Calculated properties

CaAgP (space group P-62m), S on P's site, site 2d at 1/3 2/3 0.5, in the growth that favours it most by r2SCAN with HSE06 band edges → formation energy with Fermi level at valence band top (charge +1) 1.44 eV, formation energy with Fermi level at valence band top (charge 0) 1.59 eV
2H-tungsten diselenide, Si at an interstitial site by HSE06 (remark: further charges may be stable) → transition level above valence band (+2/0) 0.70 eV, transition level below conduction band (+2/0) 0.82 eV, transition level above valence band (0/-2) 0.89 eV, transition level below conduction band (0/-2) 0.63 eV
monoclinic indium nitrate (space group No. 9), F replacing O, at (0.04, 0.33, 0.81), Wyckoff 4a by r2SCAN with HSE06 band edges → transition level above valence band (+1/0) 1.91 eV, transition level below conduction band (+1/0) 3.39 eV, transition level above valence band (0/-1) 2.76 eV, transition level below conduction band (0/-1) 2.54 eV
tetragonal rutile tin dioxide, Ta replacing Sn adjacent to an O vacancy by HSE06 → metastable transition level above valence band (+3/+2) 2.26 eV, metastable transition level below conduction band (+3/+2) 0.58 eV, metastable transition level above valence band (+2/+1) 2.25 eV, metastable transition level below conduction band (+2/+1) 0.59 eV